{"formula": "raspite (PbWO4)", "sg": "P21/c", "case": "(10-1) surface", "xc": "r2SCAN+rVV10", "surface energy [J/m2]": 0.63}